Formula, Space group, Case, Functional, Quadrupole coupling eQVzz/h of ⁶⁷Zn [MHz], Net spin on the atom (in its Voronoi cell) [electrons]
wurtzite ZnO, P6₃mc, "Cr substituting for Zn, charge +1, spin 3/2, about Cs symmetry, nucleus: Zn with 4 O at 1.95 to 2.05 Å, 3.21 Å from the atom with the most spin", PBEsol on HSE06 geometries, 16.5, 0.004